Simulation summary

CH3C(O)NCH/Ru(0001) was studied in rev-vdW-DF2 (remark: this method missed its lab check), where its E_form using CH4, NH3, H2O and H2 gases as references equals 2.61 eV.

Within ωB97M-V//ωB97X-D3(BJ), the gas-phase dissociation Zr(NMe2)2(OH)2 → Zr(NMe2)(OH)2 + NMe2 (remark: not checked against measurements) is found to have a bond dissociation energy D_0 of 3.66 eV.

Within transition-state theory on CCSD(T)//PBE0-D3(BJ), the gas-phase reaction Lu(OMe)3 → LuH(OMe)2 + HCHO (remark: not checked against measurements; the saddle lies below the separated products) is found to have a log10 of the first-order rate coefficient at the high-pressure limit, in s⁻¹, at 200 °C of -9.9, a log10 of the first-order rate coefficient at the high-pressure limit, in s⁻¹, at 300 °C of -5.0 and a log10 of the first-order rate coefficient at the high-pressure limit, in s⁻¹, at 400 °C of -1.6.

Within LAK on r2SCAN geometries, an H atom (of a hydroxyl; nearest O at 1.017 and 1.58 Å; its O has Zn at 2.04 Å (which has 5 O), In at 2.14 Å (5 O), Zn at 2.14 Å (4 O)) at interstitial H (charge -1; as a hydroxyl; nearest metals Zn at 2.3 Å, Zn at 2.3 Å, In at 2.5 Å, Zn at 2.6 Å and Zn at 2.6 Å) in indium zinc oxide (amorphous, 1 In per 5 Zn) (remark: such values missed their lab check, which had only other elements; a learned potential made the glass; it may ionize in a larger cell; metals trap two of the electrons, and in HSE06 such forms are almost never as stable as charge +1; includes a lasting rearrangement of the glass) is found to have a nuclear quadrupole coupling constant C_Q of ²H of 0.149 MHz and an EFG tensor asymmetry of 0.10.

Within ωB97M-V//ωB97X-D3(BJ), gaseous HfCl3(NHMe) (name: trichloro(methylamido)hafnium) is found to have a Hf 5d weight in the excess-electron MO of the relaxed anion of 59 %, a Hf 6s weight in the excess-electron MO of the relaxed anion of 26 %, a Cl 3p weight in the excess-electron MO of the relaxed anion of 5 %, a weight of the relaxed anion's excess-electron orbital outside the span of the occupied free-atom shells of 7 % and a r_rms (added-electron orbital, anion at its optimized geometry) of 1.8 angstrom.

Within ωB97M-V//ωB97X-D3(BJ), the gas-phase dissociation GeHI3⁺ (rearranged) → GeI3 + H⁺ (remark: not checked against measurements) is found to have a fragmentation energy at 0 K of 7.22 eV.

The reaction Li* + F* + Zn(C2H5)2(g) → Li vacancy + Li(C2H5)(g) + ZnF(C2H5)(g) at a top Li atom (originally bonded to 5 F) on LiF(100) (1.18 nm² cell) was studied in RPBE//r2SCAN+rVV10 (remark: r2SCAN+rVV10 missed its lab check on which materials etch), where its overall reaction energy per atom removed equals 4.72 eV.

pseudomorphic tungsten on silver (111) was studied in r2SCAN+rVV10, where its minor principal misfit strain against its own bcc (110) (+ tensile, − compressive) equals -8.8 %, its major principal misfit strain vs its own bcc (110) (positive = tensile) equals 11.7 % and its lattice mismatch strain of the film against fcc (111) at the same volume per atom (positive if the film is stretched) equals 2.4 %.

Within HSE06 + one-dimensional multiphonon theory, cobalt at an interstitial site (Co_i) in m-HfO2 (total magnetic moment 2 μB for q = +3 and 1 μB for q = +2) (remark: the host also self-traps holes; the repulsion is overstated; such values missed their lab check badly, and real capture can be far faster) is found to have a hole trapping cross-section at room temperature, direct multiphonon mechanism, trap charge +2 before capture of 3.7e-20 cm², a hole trapping cross-section at 150 K, direct multiphonon mechanism, trap charge +2 before capture of 1e-21 cm², a hole trapping cross-section at 450 K, direct multiphonon mechanism, trap charge +2 before capture of 1.9e-19 cm², a hole capture coefficient Cp at room temperature by direct multiphonon capture, initial charge state +2 of 2.5e-13 cm³/s and an activation energy of the hole capture cross section near 300 K for charge state +2 of 0.12 eV.

the gas-phase dissociation AuMe3(PMe3) → AuMe2(PMe3) + CH3 was studied in ωB97M-V//ωB97X-D3(BJ) (remark: not checked against measurements), where its bond dissociation energy D_0 equals 2.48 eV.

InP (F-43m) with C replacing 3.7% of the In atoms (7.3×10²⁰ cm⁻³) (periodic array of neutral dopants, at the undoped r2SCAN+rVV10 lattice, site symmetry 3m, no spin-orbit coupling) was studied in TASK on r2SCAN geometries (remark: not checked against measurements; another form is close in energy, and other methods may prefer it), where its shift of the lowest majority-spin VBM-derived level upon doping equals -0.200 eV, its share of the majority-spin VBM spectral weight carried by the lowest split level equals 9 %, its shift due to doping of the second-lowest majority-spin level arising from the splitting of the valence band maximum (VBM) equals -0.019 eV, its majority-spin spectral weight of the second-lowest VBM sublevel equals 60 %, its shift on doping of the third-lowest level into which the valence band edge splits (majority spin) equals 0.512 eV and its spectral weight of the third-lowest level into which the valence band edge splits (majority spin) equals 18 %.

Tricarbonyl(trimethylenemethane)ruthenium adsorbed on a full inhibitor layer of butylphosphonic acid (bound by BuPO3H2 + OH* → PC4H10O3* + H2O; 3.4 per nm²) on amorphous SiO2 with 4.1 OH/nm² (cell footprint 1.45 nm²) was studied in r2SCAN+rVV10 (remark: one patch of a glass that a learned potential made; the slab has a lower form), where its minimum H(molecule)–O(inhibitor) distance equals 2.42 angstrom, its z-position of the precursor Ru relative to the top heavy atom of the undisturbed layer equals -0.8 angstrom and its adsorbate net charge from Bader analysis equals -0.01 e.